Calculated properties

At the SevenNet-l3i5 (machine-learned potential) level, Pb2 S2 Se1 Sn1 (space group P-3m1) shows an elastic constant C44 of 36.45 GPa, a Poisson's ratio (Hill average) of 0.302, a longitudinal speed of sound in a polycrystal of 3.465 km/s, a transverse speed of sound in a polycrystal of 1.845 km/s and an elastic Debye temperature of 203.8 K.
According to PET-MAD-S 1.6 (machine-learned potential), calcium molybdenum oxide (Ca3MoO6) (space group R-3) has an elastic constant C44 of 43.72 GPa, a Poisson's ratio (Hill average) of 0.312, a longitudinal speed of sound in a polycrystal of 6.894 km/s, a transverse speed of sound in a polycrystal of 3.600 km/s and an elastic Debye temperature of 500.2 K.
According to PET-OMat-S (machine-learned potential), MgPt2In intermetallic (space group I4/mmm) has an elastic constant C44 of 67.90 GPa, a Poisson's ratio (Hill average) of 0.330, a longitudinal speed of sound in a polycrystal of 3.966 km/s, a transverse speed of sound in a polycrystal of 1.999 km/s and an elastic Debye temperature of 259.7 K.
According to r2SCAN, barium iron niobium oxide (Ba3FeNb2O9) (space group P-3m1) has an elastic constant C44 of -216.2 GPa, a highest zone-centre vibration of the computed cell of 738.7 cm⁻¹ and a largest spin moment on one atom of 3.708 μB.
At the PET-OMAD-S (machine-learned potential) level, magnesium cadmium zinc selenide (MgCdZnSe3) (space group P3m1) shows an elastic constant C44 of 13.92 GPa, a Poisson's ratio (Hill average) of 0.354, a longitudinal speed of sound in a polycrystal of 3.957 km/s, a transverse speed of sound in a polycrystal of 1.880 km/s and an elastic Debye temperature of 213.9 K.
At the PET-MAD-S 1.6 (machine-learned potential) level, tantalum molybdenum carbide (TaMo2C2) (space group P4/mbm) shows an elastic constant C44 of 89.83 GPa, a highest zone-centre vibration of the computed cell of 549.2 cm⁻¹ and a Poisson's ratio (Hill average) of 0.354.
At the PET-OMat-S (machine-learned potential) level, Pd2Ga2Al intermetallic (space group P-3m1) shows an elastic constant C44 of 31.27 GPa, a Poisson's ratio (Hill average) of 0.343, a longitudinal speed of sound in a polycrystal of 4.582 km/s, a transverse speed of sound in a polycrystal of 2.240 km/s and an elastic Debye temperature of 293.2 K.
At the SevenNet-0 (machine-learned potential) level, B1 Co6 Ge2 (space group P-62m) shows an elastic constant C44 of 90.26 GPa, a highest zone-centre vibration of the computed cell of 525.0 cm⁻¹, a Poisson's ratio (Hill average) of 0.367, a longitudinal speed of sound in a polycrystal of 6.068 km/s, a transverse speed of sound in a polycrystal of 2.778 km/s and an elastic Debye temperature of 421.9 K.
At the PBEsol level, Li2CuTaTe4 (space group P-42m) shows an elastic constant C44 of 3.24 GPa, a highest zone-centre vibration of the computed cell of 371.1 cm⁻¹, a Poisson's ratio (Hill average) of 0.312, a longitudinal speed of sound in a polycrystal of 1.897 km/s, a transverse speed of sound in a polycrystal of 0.992 km/s and an elastic Debye temperature of 105.4 K.
At the r2SCAN level, MgCu2I4 (space group I-42m) shows an elastic constant C44 of 13.89 GPa, a Poisson's ratio (Hill average) of 0.281, a longitudinal speed of sound in a polycrystal of 2.690 km/s, a transverse speed of sound in a polycrystal of 1.485 km/s and an elastic Debye temperature of 154.2 K.
According to PET-OMAD-S (machine-learned potential), Ca2 Ge1 Si1 Zn2 (space group P-6m2) has an elastic constant C44 of 38.81 GPa, a Poisson's ratio (Hill average) of 0.187, a longitudinal speed of sound in a polycrystal of 5.160 km/s, a transverse speed of sound in a polycrystal of 3.203 km/s and an elastic Debye temperature of 383.2 K.
At the PET-OMat-S (machine-learned potential) level, Co3Ga2 intermetallic (space group P4/mmm) shows an elastic constant C44 of 110.7 GPa, a Poisson's ratio (Hill average) of 0.343, a longitudinal speed of sound in a polycrystal of 5.331 km/s, a transverse speed of sound in a polycrystal of 2.609 km/s and an elastic Debye temperature of 383.1 K.
According to MACE-MPA-0 (machine-learned potential), SrNiCu2 intermetallic (space group R-3m) has an elastic constant C44 of 14.87 GPa, a Poisson's ratio (Hill average) of 0.283, a longitudinal speed of sound in a polycrystal of 4.013 km/s, a transverse speed of sound in a polycrystal of 2.208 km/s and an elastic Debye temperature of 270.5 K.
At the MACE-MPA-0 (machine-learned potential) level, lanthanum palladium phosphide (La2Pd6P) (space group R-3m) shows an elastic constant C44 of 26.70 GPa, a Poisson's ratio (Hill average) of 0.384, a longitudinal speed of sound in a polycrystal of 4.030 km/s, a transverse speed of sound in a polycrystal of 1.750 km/s and an elastic Debye temperature of 221.3 K.
According to PET-OMat-S (machine-learned potential), Nb7Mn6 intermetallic (space group R-3m) has an elastic constant C44 of 47.57 GPa, a Poisson's ratio (Hill average) of 0.377, a longitudinal speed of sound in a polycrystal of 5.286 km/s, a transverse speed of sound in a polycrystal of 2.346 km/s and an elastic Debye temperature of 319.6 K.
According to PET-OMat-S (machine-learned potential), C1 Cr2 N3 W2 (space group P-6m2) has an elastic constant C44 of 146.2 GPa and a Poisson's ratio (Hill average) of 0.262.
At the PBEsol level, AuPO4 (space group I-4) shows an elastic constant C44 of 30.37 GPa, a Poisson's ratio (Hill average) of 0.205, a longitudinal speed of sound in a polycrystal of 4.316 km/s, a transverse speed of sound in a polycrystal of 2.630 km/s and an elastic Debye temperature of 372.3 K.
At the PET-OMAD-S (machine-learned potential) level, Mg2HfGa5 intermetallic (space group I4/mmm) shows an elastic constant C44 of 21.89 GPa, a Poisson's ratio (Hill average) of 0.292, a longitudinal speed of sound in a polycrystal of 4.013 km/s, a transverse speed of sound in a polycrystal of 2.175 km/s and an elastic Debye temperature of 280.1 K.
According to PBEsol, ZrPtZn2 intermetallic (space group F-43m) has an elastic constant C44 of 58.12 GPa and a Poisson's ratio (Hill average) of 0.413.
At the r2SCAN level, Ba1 O6 Sb2 (space group P-31m) shows an elastic constant C44 of 35.54 GPa, a Poisson's ratio (Hill average) of 0.304, a longitudinal speed of sound in a polycrystal of 5.288 km/s, a transverse speed of sound in a polycrystal of 2.805 km/s and an elastic Debye temperature of 371.8 K.
According to PET-OMat-S (machine-learned potential), LaCuAlSi2 (space group I-4m2) has an elastic constant C44 of 32.92 GPa, a Poisson's ratio (Hill average) of 0.332, a longitudinal speed of sound in a polycrystal of 5.210 km/s, a transverse speed of sound in a polycrystal of 2.611 km/s and an elastic Debye temperature of 331.5 K.
At the EAM (force field) level, Au5Ni4 intermetallic (space group I4/mmm) shows an elastic constant C44 of 58.52 GPa, a highest zone-centre vibration of the computed cell of 179.9 cm⁻¹, a Poisson's ratio (Hill average) of 0.391, a longitudinal speed of sound in a polycrystal of 3.503 km/s, a transverse speed of sound in a polycrystal of 1.485 km/s and an elastic Debye temperature of 205.0 K.
At the PET-OMat-S (machine-learned potential) level, CoAu2Zn5 intermetallic (space group I4/mmm) shows an elastic constant C44 of 48.40 GPa, a Poisson's ratio (Hill average) of 0.369, a longitudinal speed of sound in a polycrystal of 3.736 km/s, a transverse speed of sound in a polycrystal of 1.703 km/s and an elastic Debye temperature of 233.1 K.
According to MACE-MPA-0 (machine-learned potential), hexagonal La2O3 (space group P-3m1) has an elastic constant C44 of 55.60 GPa, a Poisson's ratio (Hill average) of 0.358, a longitudinal speed of sound in a polycrystal of 4.800 km/s, a transverse speed of sound in a polycrystal of 2.259 km/s and an elastic Debye temperature of 297.3 K. In experiments on it, the Debye temperature is 433 K.